1. bare tetragonal W2N(001), of the β-Mo2N type, etch step *NH + HF(g) → F (on 1 W) + *NH-H (HF splitting its H-F bond; once the site has reacted with 1 HF), surface unit cell of 1.46 nm²: r2SCAN+rVV10 (remark: the saddle covers only a later part of the step; the surface is metastable, as it has a lower form) N-H distance at the transition state (a bond that the reaction forms) 2.15 Å, F-H distance at the transition state (a bond that the reaction breaks) 0.96 Å, lower bound on the transition state's imaginary frequency 522 cm-1
2. θ-TaN(0001) with 1 ML NH on the bulk-continuation N sites, reaction N-Ta(NMe2)4* + N → N-Ta(NMe2)3(NMeCH2)* + NH (hydrogen abstraction by a radical; following N-H* + Ta(NMe2)5 → N-Ta(NMe2)4* + HNMe2; the grafted Ta is bonded to one N of the surface), surface cell area 0.89 nm²: r2SCAN+rVV10 N-H distance at the transition state (a bond that the reaction forms) 1.28 Å, C-H distance at the transition state (a bond that the reaction breaks) 1.39 Å, lower bound on the transition state's imaginary frequency 1425 cm-1